DFT results

gas-phase ion-pair formation e⁻ + Mo(NtBu)2(NH2)2 → Mo(NtBu)2(NH2)⁺ + NH2⁻ + e⁻ by ωB97M-V//ωB97X-D3(BJ) (remark: not checked against measurements) => thermochemical threshold energy at 0 K 9.60 eV
gas-phase dissociative ionization e⁻ + Hf(NMe2)(OH)2 → Hf(NMe2)(OH)⁺ + OH + 2 e⁻ by PBE0-D3(BJ)//ωB97X-D3(BJ) (remark: not checked against measurements) => thermochemical threshold energy at 0 K 11.39 eV
IrO2F⁺ formation from gas-phase IrO2F2 (e⁻ + IrO2F2 → IrO2F⁺ + F + 2e⁻) by ωB97M-V//ωB97X-D3(BJ) (remark: not checked against measurements) => thermochemical threshold energy at 0 K 13.02 eV
WCl2 + Cl⁻ channel of DEA to gaseous WCl3 by PBE0-D3(BJ)//ωB97X-D3(BJ) (remark: not checked against measurements; a ground state's spin is unsure) => thermochemical threshold energy at 0 K 0.92 eV